Simulation summary

compound; case; method; remark; result
non-crystalline HfO2 with 6.7 surface OH groups per square nanometer; 1-octanethiol adsorbed, supercell area of 2.39 nm²; transition-state theory on HSE06-D3(BJ)//r2SCAN+rVV10; "not checked against measurements; one patch of a glass that a learned potential made"; "Arrhenius activation energy of molecular desorption at 250 °C 1.66 eV; log10 k_des (k_des in s⁻¹) for desorption of the intact molecule at 150 °C -0.3; log10 k_des (k_des in s⁻¹) for desorption of the intact molecule at 250 °C 3.5; log10 k_des (k_des in s⁻¹) for desorption of the intact molecule at 350 °C 6.1; log10 k_des (k_des in s⁻¹) for desorption of the intact molecule at 450 °C 7.9"
amorphous Al2O3 with 7.2 OH per nm²; "MoCl5 adsorbed on a full inhibitor layer of phenylphosphonic acid (bound by PhPO3H2 + OH* → PC6H6O3* + H2O; 3.6 per nm²), less one molecule per cell,, 1.11 nm² cell"; transition-state theory on rev-vdW-DF2//r2SCAN+rVV10; "not checked against measurements; one patch of a glass that a learned potential made; the reference layer relaxed to a lower form; the slab has a lower form; with estimated vibrations"; "Arrhenius activation energy of molecular desorption at 400 °C 0.85 eV; log10 k_des (k_des in s⁻¹) for desorption of the intact molecule at 250 °C 11.0; log10 k_des (k_des in s⁻¹) for desorption of the intact molecule at 400 °C 12.9"
clean (100) surface of TiN; "(1,3-cyclohexadiene)(p-cymene)ruthenium adsorbed on a full inhibitor layer of bis(dimethylamino)dimethylsilane (bound by SiMe2(NMe2)2 → SiC4H12N* + C2H6N*; 1.1 per nm²), less one molecule per cell,, supercell area of 1.78 nm²"; transition-state theory on r2SCAN+rVV10; "not checked against measurements; with estimated vibrations"; "Arrhenius activation energy of molecular desorption at 250 °C 1.25 eV; log10 of the pre-exponential factor for molecular desorption in s⁻¹ at 250 °C 18.9; log10 k_des (k_des in s⁻¹) for desorption of the intact molecule at 150 °C 4.0; log10 k_des (k_des in s⁻¹) for desorption of the intact molecule at 250 °C 6.9; log10 k_des (k_des in s⁻¹) for desorption of the intact molecule at 350 °C 8.8"
bare Ru(10-10); "tetrakis(dimethylamido)hafnium adsorbed on a full inhibitor layer of aniline (bound by aniline → C6H6N* + ½ H2; 3.3 per nm²), less one molecule per cell,, 0.92 nm² cell"; transition-state theory on r2SCAN+rVV10; "not checked against measurements; crowded by its periodic images; r2SCAN+rVV10's magnetism here may be an artefact; with estimated vibrations"; "Arrhenius activation energy of molecular desorption at 250 °C 1.22 eV; log10 of the pre-exponential factor for molecular desorption in s⁻¹ at 250 °C 19.1; log10 k_des (k_des in s⁻¹) for desorption of the intact molecule at 150 °C 4.5; log10 k_des (k_des in s⁻¹) for desorption of the intact molecule at 250 °C 7.3; log10 k_des (k_des in s⁻¹) for desorption of the intact molecule at 350 °C 9.2"
bare Ir(111) surface; "MoCl5 adsorbed on a full inhibitor layer of (dimethylamino)trimethylsilane (bound by SiMe3(NMe2) → SiC5H14N* + ½ H2; 1.9 per nm²), supercell area of 1.59 nm²"; transition-state theory on rev-vdW-DF2//r2SCAN+rVV10; "not checked against measurements; it binds more strongly between the inhibitors; the adsorbed precursor is ionized, so this holds only at about one per cell; with estimated vibrations"; "Arrhenius activation energy of molecular desorption at 400 °C 1.19 eV; log10 k_des (k_des in s⁻¹) for desorption of the intact molecule at 250 °C 5.3; log10 k_des (k_des in s⁻¹) for desorption of the intact molecule at 400 °C 7.9; log10 k_des (k_des in s⁻¹) for desorption of the intact molecule at 550 °C 9.5"
amorphous SiO2 with Si-bound CH3 groups at an areal density of 4.1 nm⁻²; bis(ethylbenzene)molybdenum adsorbed, supercell area of 1.45 nm²; transition-state theory on r2SCAN+rVV10; "not checked against measurements; one patch of a glass that a learned potential made; the slab may have a lower form"; "Arrhenius activation energy of molecular desorption at 250 °C 0.59 eV; log10 of the pre-exponential factor for molecular desorption in s⁻¹ at 250 °C 17.9; log10 k_des (k_des in s⁻¹) for desorption of the intact molecule at 150 °C 10.9; log10 k_des (k_des in s⁻¹) for desorption of the intact molecule at 250 °C 12.2"
disordered RuO2 layer on Ru(0001), with 3.8 OH per nm² (a model of ruthenium's native oxide); tetrakis(ethylmethylamido)hafnium adsorbed, 1.57 nm² cell; transition-state theory on rev-vdW-DF2//r2SCAN+rVV10; "not checked against measurements; a lower, reacted state exists; includes a change of the surface's moments; includes a rearrangement of the surface; its electronic state is in doubt; one patch of a glass that a learned potential made"; "Arrhenius activation energy of molecular desorption at 250 °C 1.93 eV; log10 k_des (k_des in s⁻¹) for desorption of the intact molecule at 150 °C -0.7; log10 k_des (k_des in s⁻¹) for desorption of the intact molecule at 250 °C 3.7; log10 k_des (k_des in s⁻¹) for desorption of the intact molecule at 350 °C 6.6; log10 k_des (k_des in s⁻¹) for desorption of the intact molecule at 450 °C 8.8"
Mo(110), with half a layer of O in threefold hollows (2×1); "HfCl4 adsorbed on a full inhibitor layer of (dimethylamino)trimethylsilane (bound by SiMe3(NMe2) → SiC3H9* + C2H6N*; 1.1 per nm²), less one molecule per cell,, 1.82 nm² cell"; transition-state theory on optB88-vdW//r2SCAN+rVV10; "not checked against measurements; with estimated vibrations"; "Arrhenius activation energy of molecular desorption at 250 °C 2.22 eV; log10 k_des (k_des in s⁻¹) for desorption of the intact molecule at 150 °C -9.1; log10 k_des (k_des in s⁻¹) for desorption of the intact molecule at 250 °C -4.0; log10 k_des (k_des in s⁻¹) for desorption of the intact molecule at 350 °C -0.6"
bare W(110); "MoCl5 adsorbed on a full inhibitor layer of butylsilane (bound by SiH3(nBu) → SiC4H11* + ½ H2; 4.7 per nm²), 1.48 nm² cell"; transition-state theory on r2SCAN+rVV10; "not checked against measurements; the adsorbed precursor is ionized, so this holds only at about one per cell; with estimated vibrations"; "Arrhenius activation energy of molecular desorption at 400 °C 1.14 eV; log10 of the pre-exponential factor for molecular desorption in s⁻¹ at 400 °C 16.8; log10 k_des (k_des in s⁻¹) for desorption of the intact molecule at 250 °C 5.8; log10 k_des (k_des in s⁻¹) for desorption of the intact molecule at 400 °C 8.3; log10 k_des (k_des in s⁻¹) for desorption of the intact molecule at 550 °C 9.8"
amorphous WO3 with 4.1 × 10¹⁴ OH/cm² (model of W native oxide); "HfCl4 adsorbed on a full inhibitor layer of 3-hexyne (bound by hexyne + H* → C6H11*; 2.7 per nm²), supercell area of 1.46 nm²"; transition-state theory on r2SCAN+rVV10; "not checked against measurements; one patch of a glass that a learned potential made; with estimated vibrations"; "Arrhenius activation energy of molecular desorption at 250 °C 0.62 eV; log10 of the pre-exponential factor for molecular desorption in s⁻¹ at 250 °C 17.8; log10 k_des (k_des in s⁻¹) for desorption of the intact molecule at 150 °C 10.4; log10 k_des (k_des in s⁻¹) for desorption of the intact molecule at 250 °C 11.8; log10 k_des (k_des in s⁻¹) for desorption of the intact molecule at 350 °C 12.8"
CoSi2(111) (bare, Si-Co-Si termination); "tetrakis(dimethylamido)hafnium adsorbed on a full inhibitor layer of (dimethylamino)trimethylsilane (bound by SiMe3(NMe2) → SiC5H14N* + H*; 2.7 per nm²), less one molecule per cell,, supercell area of 1.10 nm²"; transition-state theory on rev-vdW-DF2//r2SCAN+rVV10; "not checked against measurements; with estimated vibrations"; "Arrhenius activation energy of molecular desorption at 250 °C 0.98 eV; log10 k_des (k_des in s⁻¹) for desorption of the intact molecule at 150 °C 7.4; log10 k_des (k_des in s⁻¹) for desorption of the intact molecule at 250 °C 9.7; log10 k_des (k_des in s⁻¹) for desorption of the intact molecule at 350 °C 11.2"
distorted bare cubic TaN(100) surface; "HfCl4 adsorbed on a full inhibitor layer of bis(dimethylamino)dimethylsilane (bound by SiMe2(NMe2)2 → SiC4H12N* + C2H6N*; 1.3 per nm²), supercell area of 1.54 nm²"; transition-state theory on rev-vdW-DF2//r2SCAN+rVV10; "not checked against measurements; its electronic state is in doubt; the ideal slab's distortion is peculiar to this cell; with estimated vibrations"; "Arrhenius activation energy of molecular desorption at 250 °C 1.19 eV; log10 k_des (k_des in s⁻¹) for desorption of the intact molecule at 150 °C 3.8; log10 k_des (k_des in s⁻¹) for desorption of the intact molecule at 250 °C 6.5; log10 k_des (k_des in s⁻¹) for desorption of the intact molecule at 350 °C 8.3"
bare W2N(001) with the tetragonal β-Mo2N structure; "bis(ethylcyclopentadienyl)ruthenium adsorbed on a full inhibitor layer of (dimethylamino)trimethylsilane (bound by SiMe3(NMe2) → SiC5H14N* + ½ H2; 2.0 per nm²), less one molecule per cell,, supercell area of 1.46 nm²"; transition-state theory on rev-vdW-DF2//r2SCAN+rVV10; "not checked against measurements; its electronic state is in doubt; the slab has a lower form; with estimated vibrations"; "Arrhenius activation energy of molecular desorption at 250 °C 0.99 eV; log10 k_des (k_des in s⁻¹) for desorption of the intact molecule at 150 °C 7.7; log10 k_des (k_des in s⁻¹) for desorption of the intact molecule at 250 °C 10.0; log10 k_des (k_des in s⁻¹) for desorption of the intact molecule at 350 °C 11.5"
hydroxylated monoclinic ZrO2(-111), with 4.5 bridging OH per nm², carrying the product of O-H* + RuCpEt(CO)2 → O-RuEt(CO)2* + CpH; H2 adsorbed, supercell area of 1.33 nm²; transition-state theory on optB88-vdW//r2SCAN+rVV10; "not checked against measurements; the reference surface relaxed to a lower form"; "Arrhenius activation energy of molecular desorption at 250 °C 0.01 eV; log10 k_des (k_des in s⁻¹) for desorption of the intact molecule at 150 °C 12.4; log10 k_des (k_des in s⁻¹) for desorption of the intact molecule at 250 °C 12.5; log10 k_des (k_des in s⁻¹) for desorption of the intact molecule at 350 °C 12.5; log10 k_des (k_des in s⁻¹) for desorption of the intact molecule at 450 °C 12.4"
Si0.5Ge0.5(100), with OH on each dimer's Si and H on its Ge, on alternate sides of the row; MoO2Cl2 adsorbed, 1.22 nm² cell; transition-state theory on rev-vdW-DF2//r2SCAN+rVV10; "not checked against measurements; a lower, reacted state exists; one random arrangement of the alloy"; "Arrhenius activation energy of molecular desorption at 250 °C 0.65 eV; log10 k_des (k_des in s⁻¹) for desorption of the intact molecule at 150 °C 9.9; log10 k_des (k_des in s⁻¹) for desorption of the intact molecule at 250 °C 11.4; log10 k_des (k_des in s⁻¹) for desorption of the intact molecule at 350 °C 12.4; log10 k_des (k_des in s⁻¹) for desorption of the intact molecule at 450 °C 13.1"
amorphous Ta2O5 with 4.7 OH per nm², carrying the product of O-H* + RuCp2 → O-Ru(C5H5)* + CpH; H2 adsorbed, 1.27 nm² cell; transition-state theory on ωB97M-V//r2SCAN+rVV10; "not checked against measurements; a bond of the adsorbed molecule is much longer than in the gas; one patch of a glass that a learned potential made; the reference surface relaxed to a lower form; the slab has a lower form"; "Arrhenius activation energy of molecular desorption at 250 °C 0.47 eV; log10 k_des (k_des in s⁻¹) for desorption of the intact molecule at 150 °C 9.9; log10 k_des (k_des in s⁻¹) for desorption of the intact molecule at 250 °C 11.0; log10 k_des (k_des in s⁻¹) for desorption of the intact molecule at 350 °C 11.7; log10 k_des (k_des in s⁻¹) for desorption of the intact molecule at 450 °C 12.2"
NH2/OH/NH-terminated amorphous Si2N2O (1.7, 3.4 and 3.4 groups/nm², respectively); "tetrakis(dimethylamido)hafnium adsorbed on a full inhibitor layer of (dimethylamino)trimethylsilane (bound by SiMe3(NMe2) + H* → SiC3H9* + C2H7N; 2.5 per nm²), less one molecule per cell,, supercell area of 1.18 nm²"; transition-state theory on optB88-vdW//r2SCAN+rVV10; "not checked against measurements; one patch of a glass that a learned potential made; the slab has a lower form; with estimated vibrations"; "Arrhenius activation energy of molecular desorption at 250 °C 1.02 eV; log10 k_des (k_des in s⁻¹) for desorption of the intact molecule at 150 °C 6.9; log10 k_des (k_des in s⁻¹) for desorption of the intact molecule at 250 °C 9.3; log10 k_des (k_des in s⁻¹) for desorption of the intact molecule at 350 °C 10.8"
hydroxylated rutile SnO2(110) (4.7 terminal and 4.7 bridging OH per nm²); (cyclopentadienyl)tris(dimethylamido)hafnium adsorbed, supercell area of 1.29 nm²; transition-state theory on rev-vdW-DF2//r2SCAN+rVV10; "not checked against measurements; an electron probably moves on adsorption; sensitive to the slab's thickness"; "Arrhenius activation energy of molecular desorption at 250 °C 0.73 eV; log10 k_des (k_des in s⁻¹) for desorption of the intact molecule at 150 °C 10.3; log10 k_des (k_des in s⁻¹) for desorption of the intact molecule at 250 °C 12.0; log10 k_des (k_des in s⁻¹) for desorption of the intact molecule at 350 °C 13.1"
bare Cu(110) surface; RuO4 adsorbed, supercell area of 1.08 nm²; transition-state theory on rev-vdW-DF2//r2SCAN+rVV10; this method missed its lab check on desorption; "Arrhenius activation energy of molecular desorption at 250 °C 3.29 eV; log10 k_des (k_des in s⁻¹) for desorption of the intact molecule at 150 °C -21.9; log10 k_des (k_des in s⁻¹) for desorption of the intact molecule at 250 °C -14.4; log10 k_des (k_des in s⁻¹) for desorption of the intact molecule at 350 °C -9.3; log10 k_des (k_des in s⁻¹) for desorption of the intact molecule at 450 °C -5.7"
bare Rh(111) surface; "HfCl4 adsorbed on a full inhibitor layer of (dimethylamino)trimethylsilane (bound by SiMe3(NMe2) → SiC5H14N* + ½ H2; 2.0 per nm²), less one molecule per cell,, supercell area of 0.99 nm²"; transition-state theory on rev-vdW-DF2//r2SCAN+rVV10; "not checked against measurements; its electronic state is in doubt; r2SCAN+rVV10's magnetism here may be an artefact; with estimated vibrations"; "Arrhenius activation energy of molecular desorption at 250 °C 1.97 eV; log10 k_des (k_des in s⁻¹) for desorption of the intact molecule at 150 °C -6.0; log10 k_des (k_des in s⁻¹) for desorption of the intact molecule at 250 °C -1.5; log10 k_des (k_des in s⁻¹) for desorption of the intact molecule at 350 °C 1.5"
amorphous MoO3 with 4.1 OH/nm² (model of the native oxide on Mo); (1-ethyl-1,4-cyclohexadiene)(ethylbenzene)ruthenium adsorbed, supercell area of 1.46 nm²; transition-state theory on rev-vdW-DF2//r2SCAN+rVV10; "not checked against measurements; one patch of a glass that a learned potential made"; "Arrhenius activation energy of molecular desorption at 250 °C 1.64 eV; log10 k_des (k_des in s⁻¹) for desorption of the intact molecule at 150 °C -0.7; log10 k_des (k_des in s⁻¹) for desorption of the intact molecule at 250 °C 3.1; log10 k_des (k_des in s⁻¹) for desorption of the intact molecule at 350 °C 5.6; log10 k_des (k_des in s⁻¹) for desorption of the intact molecule at 450 °C 7.4"
bare Co(0001); tetraisopropoxohafnium adsorbed, 1.47 nm² cell; transition-state theory on optB88-vdW//r2SCAN+rVV10; not checked against measurements; "Arrhenius activation energy of molecular desorption at 250 °C 2.20 eV; log10 k_des (k_des in s⁻¹) for desorption of the intact molecule at 150 °C -4.5; log10 k_des (k_des in s⁻¹) for desorption of the intact molecule at 250 °C 0.5; log10 k_des (k_des in s⁻¹) for desorption of the intact molecule at 350 °C 3.9; log10 k_des (k_des in s⁻¹) for desorption of the intact molecule at 450 °C 6.3"
Co native oxide surface model: wurtzite CoO(0001), 5.7 OH/nm², all bridging; bis(acetylacetonato)dicarbonylruthenium adsorbed, supercell area of 1.40 nm²; transition-state theory on r2SCAN+rVV10; "not checked against measurements; a lower, reacted state exists"; "Arrhenius activation energy of molecular desorption at 250 °C 0.96 eV; log10 of the pre-exponential factor for molecular desorption in s⁻¹ at 250 °C 18.8; log10 k_des (k_des in s⁻¹) for desorption of the intact molecule at 150 °C 7.4; log10 k_des (k_des in s⁻¹) for desorption of the intact molecule at 250 °C 9.6; log10 k_des (k_des in s⁻¹) for desorption of the intact molecule at 350 °C 11.0; log10 k_des (k_des in s⁻¹) for desorption of the intact molecule at 450 °C 12.1"
non-crystalline InGaZnO4 with 6.9 surface OH groups per square nanometer; MoF6 adsorbed, supercell area of 1.16 nm²; transition-state theory on ωB97M-V//r2SCAN+rVV10; "not checked against measurements; a lower, reacted state exists; includes a rearrangement of the surface; one patch of a glass that a learned potential made; the slab has a lower form"; "Arrhenius activation energy of molecular desorption at 250 °C 2.20 eV; log10 k_des (k_des in s⁻¹) for desorption of the intact molecule at 150 °C -8.3; log10 k_des (k_des in s⁻¹) for desorption of the intact molecule at 250 °C -3.3; log10 k_des (k_des in s⁻¹) for desorption of the intact molecule at 350 °C 0.1; log10 k_des (k_des in s⁻¹) for desorption of the intact molecule at 450 °C 2.5"